HSE06 run on AsAu₃H₃La₃P₂ in R3 (remark: doubtful: it includes the strain energy of another functional's geometry) finished: formation energy = -0.9 eV/atom
r2SCAN run on Pb4MgSeTe4 in I4/mmm finished: mean electron effective mass = 0.19 m_e
PBEsol run on HLa₂LiO₃ in Immm finished: formation energy = -2.6 eV/atom
PBEsol run on Br₅K₃Na₂ in I4/mmm finished: mean electron effective mass = 0.36 m_e
RS-DDH run on Sr2AlTaO6 in P4/mmm, started as P4/mmm (form 2) finished: calculated band gap = 3.0 eV
r2SCAN+D3(BJ) run on SrAt2 in P-3m1 finished: calculated smallest direct gap = 3.480 eV
HSE06 run on dolomite CaMgC2O6 in R-3, +1.6% uniaxial strain along [11-20], other dimensions held finished: calculated smallest direct gap = 7.661 eV
HSE06+D3 run on GeS₄Se₆Sn₄ in P3m1, +2.4% uniaxial strain along [0001] finished: volume = 25 Å³/atom